Computed values

When the B interstitial (Bᵢ) in Ni₃Si₄ (space group #166) is calculated with r2SCAN, the change of the cell's net moment with one B atom added is 0.00 μB.

We ran r2SCAN on the B interstitial (Bᵢ) in orthorhombic perovskite SrNbO₃ and found that its change of the cell's net moment with one B atom added is 0.00 μB.

When interstitial B in RbAg3Al2 (space group Cmcm) is calculated with r2SCAN, the change of the cell's net moment with one B atom added is 0.00 μB.

We ran r2SCAN on the B interstitial (Bᵢ) in ordered Hf₀.₇₅Zr₀.₂₅N (space group #194) and found that its change of the cell's net moment with one B atom added is 0.00 μB.

We ran r2SCAN on the B interstitial (Bᵢ) in Hf₂CN (space group #166) and found that its change of the cell's net moment with one B atom added is 0.00 μB.

When the B interstitial (Bᵢ) in Hf₄CN₃ (space group #166) is calculated with r2SCAN, the change of the cell's net moment with one B atom added is 0.00 μB.